orthorhombic SrCaFe4As4 [Cmmm] by LAK (remark: doubtful: it includes the strain energy of another functional's geometry) -> E_mix (ref. SrFe2As2 and CaFe2As2, both I4/mmm) 13.07 meV/atom